Calculated properties

two-step Ru(C$_{6}$H$_{6}$)(1,3-CHD) → HCOOH dosing sequence for thermal atomic layer deposition of Ru on the (10$\bar{1}$1) face of Ru, doses: 10 Pa for 2 s then 100 Pa for 10 s, with 5 s purges, chd: 1,3-cyclohexadiene / a mean-field microkinetic model on r2SCAN+rVV10//rev-vdW-DF2 (worse than guessing on published processes) (remark: this model missed its lab check; the model has no sink for the precursor's carbon, so any that stays limits growth; no growth of Ru, with solid C favoured; that may be false, as this functional puts deposition too far uphill) / net Ru deposition per ALD cycle at 100 °C 0.0074 atoms/nm² / net Ru deposition per ALD cycle at 300 °C 0.020 atoms/nm²